Calculated properties

r2SCAN+U run on Ni0.875Cu0.125O (Fm-3m), random mixed crystal finished: V/N = 9 Å³/atom